[r²SCAN+D3(BJ)-ATM] (11-20) hexagonal ordered Ti2CS0.5Se0.5 surface (P-6m2), 8.0 Å slab: work function = 3.90 eV
[r²SCAN] Ti2TaMo3, thin (110)-oriented layer, ~9 Å thick, outermost Ti replaced by Nb: work function = 4.63 eV
[HSE] (100) tetragonal NbMoO4 surface (I-4m2), 4.0 Å slab: work function = 4.21 eV
[r²SCAN] LaRuSn, thin (001)-oriented layer, ≈10-Å-thick layer with the outermost La substituted by Y, indices in the ordered crystal's lattice basis: work function = 3.25 eV
[v2-sregTM] (100) tetragonal BaAuIn3 surface (I4mm), 4.7 Å slab: work function = 3.61 eV
[MS-PBEl] NbAu (Cmme), (100) surface, 3.6 Å film: work function = 4.18 eV
[v2-sregTM] (10-10) ReB2-type RuB2 surface, 10.0 Å slab: work function = 4.99 eV
[GGA-PBEsol] (11-20) trigonal NaCu4S4 surface (P-3m1), 3.8 Å slab: work function = 4.24 eV
[r²SCAN+SOC] (100) monoclinic Sc2Al3Ge2 surface (C2/m), 14.4 Å slab: work function = 4.02 eV
[r²SCAN] (100) orthorhombic AuAg2 surface (Immm), 8.5 Å slab (remark: doubtful): work function = 4.36 eV
[PBEsol+SOC] (0001) hexagonal Pt2Cu surface (P6_3/mmc), 6.6 Å slab: work function = 5.90 eV
[GGA-PBEsol] (100) tetragonal TaV2Co5 surface (I4/mmm), 5.4 Å slab: work function = 4.57 eV
[HSE] (100) tetragonal SrZn2AlSi surface (I4mm), 8.5 Å slab: work function = 3.54 eV
[r²SCAN] monoclinic AgBrCl (Cm), isolated sheet, layer count 3 (remark: doubtful): work function = 6.53 eV
[r²SCAN] (001) tetragonal SrPt4Ga2 surface (P4_2/mnm), 4.0 Å slab: work function = 3.93 eV
[vdW-DF-C09] (010) orthorhombic Fe2HfSi2 surface (Pbcm), 10.4 Å slab (remark: doubtful): work function = 4.06 eV
[LDA] hcp Au (P63/mmc), (11-20) surface, 5.7 Å film: work function = 5.48 eV [experiment: Au (Fm-3m): work function 5.28 eV (contact potential difference)]
[GGA-PBEsol] (001) orthorhombic Pd4Au surface (Immm), 13.9 Å slab: work function = 5.02 eV
[GGA-PBEsol] La3Ga3Ge (Imm2), (010) surface, 6.6 Å film: work function = 3.40 eV
[r²SCAN] (110) tetragonal MgY2Sc surface (P4mm), 14.9 Å slab: work function = 3.18 eV
[HSE03] (110) cubic ScZrRuFe surface (F-43m), 11.1 Å slab (remark: doubtful): work function = 4.03 eV
[HSE] (100) tetragonal SrFeB surface (P4/nmm), 7.4 Å slab (remark: doubtful): work function = 3.11 eV
[HSEsol] (11-20) hexagonal Ti4SiC2S surface (P-6m2), 6.2 Å slab: work function = 3.29 eV
[r²SCAN] (101) tetragonal Hf2TaGe2 surface (P4/mbm), 9.8 Å slab: work function = 3.93 eV